Simulation summary

A surface Ti atom (bonded to 4 O, and to O of the adsorbate; 1.5 Å below the adsorbate-free surface's top heavy atom) beside the adsorbed product of the step OH* + MeOH → OMe* + H2O on hydroxylated anatase TiO2(001), with 4.7 terminal OH per nm² (coverage 0.78 per nm²) was studied in r2SCAN ΔSCF on r2SCAN+rVV10 geometries (remark: the real surface's full reconstruction is left out; its calibration, in a metal, may not carry over; the product may have lower forms; less sure for a transition metal in a compound), where its Ti 2p3/2 binding energy (referenced to the vacuum level of the adsorbate-free surface, calibrated to one measured line) equals 463.18 eV.
A surface Ti atom (bonded to 5 N, and to N of the adsorbate; 0.1 Å below the adsorbate-free surface's top heavy atom) beside intact adsorbed MeNH2 on bare TiN(100) (coverage 0.86 per nm²) was studied in RPBE ΔSCF on r2SCAN+rVV10 geometries (remark: its lab check passed, but had no case like this; its calibration, in a metal, may not carry over), where its EB(Ti 2p3/2) (EF = 0, calibrated to one experimental line) equals 454.86 eV.
Within RPBE ΔSCF on r2SCAN+rVV10 geometries, a surface Ti atom (bonded to H and 8 Si, and to C of the adsorbate; level with the adsorbate-free surface's top heavy atom) beside intact adsorbed Ta(NtBu)(NEt2)3 on bare (001) surface of C54-TiSi2 (areal coverage of 0.64 per square nanometer) (remark: its lab check passed, but had no case like this; the thin slab distorts; the surface is metastable, as it has a lower form; partly dissociated, with a bond stretched by over 18%; its calibration, in a metal, may not carry over; at best metastable, as a reacted form is lower; a bond of the surface opens) is found to have an EB(Ti 2p3/2) (EF = 0, calibrated to one experimental line) of 453.74 eV.
A surface Ti atom (bonded to 9 Ti, and to 2 O and 3 C of the adsorbate; level with the adsorbate-free surface's top heavy atom) beside reacted Mo(CO)6 (split into C4MoO4 (on Ti), C (on Ti), O (on Ti) and CO (on Ti)) on adsorbate-free Ti(0001) (areal coverage of 0.84 per square nanometer) was studied in r2SCAN ΔSCF on r2SCAN+rVV10 geometries (remark: its lab check passed, but had no case like this; other products may be lower), where its EB(Ti 2p3/2) (EF = 0, calibrated to one experimental line) equals 453.76 eV, its Ti 2p3/2 CLS relative to the substrate component equals 0.03 eV, its initial-state contribution to the substrate-referenced titanium 2p3/2 binding-energy shift equals -0.09 eV and its final-state relaxation term in BE(Ti 2p3/2) − BE(substrate Ti 2p3/2) equals 0.12 eV.
Within PBEsol ΔSCF on r2SCAN geometries, a Ti atom (bonded to 5 N at 2.05 to 2.16 Å; 2.1 Å from the defect's centre; in the electrode's outer plane) at an O vacancy (2.0 Å into the monoclinic ZrO2(010) from the electrode's outer plane) in a stack of TiN(001)–monoclinic ZrO2(010)–TiN(001) sandwich structure (remark: atoms' shifts narrowly missed their lab check; one small model of the interface; the stack has a lower, rebuilt form; the stack's own moments are left out) is found to have a Ti 2p3/2 core-electron binding energy (CEBE) from the Fermi level, with one-line calibration to experiment of 455.22 eV, a Ti 2p CLS vs. the average BE in the defect-free electrode interior of -0.34 eV, an initial-state term of the Ti 2p XPS chemical shift, measured from the mean peak position within the electrode of the model without the defect of -0.40 eV and a Ti 2p final-state shift vs. the mean peak position in the electrode interior in the absence of the defect of 0.06 eV.
A Ti atom (bonded to 3 N at 2.07 to 2.11 Å and 1 O at 2.15 Å; 4.1 Å from the defect's centre; in the electrode's outer plane that the polarization points away from) at F on O's site (1.4 Å outside the electrode's outer plane that the polarization points away from) in a stack of orthorhombic Hf0.5Zr0.5O2 slab between the (111) surfaces of two TiN electrodes was studied in r2SCAN ΔSCF (remark: atoms' shifts narrowly missed their lab check; one small model of the interface; atoms move off their sites; the stack's own moments are left out), where its Ti 2p3/2 core-electron binding energy (CEBE) from the Fermi level, with one-line calibration to experiment equals 454.82 eV and its Ti 2p CLS vs. the average BE in the defect-free electrode interior equals -0.29 eV.
Within PBEsol ΔSCF on r2SCAN+rVV10 geometries, a Ti atom (bonded to 4 O, and to N of the surface) of intact adsorbed Ti(OiPr)4 on distorted, bare (100) slab of cubic TaN (areal coverage of 0.65 per square nanometer) (remark: its lab check passed, but had no case like this; the thin slab distorts; the surface is metastable, as it has a lower form; the slab is probably too thin, so it may be 0.4 eV off; its calibration, in a metal, may not carry over; less sure for a transition metal in a compound) is found to have an EB(Ti 2p3/2) (EF = 0, calibrated to one experimental line) of 454.87 eV.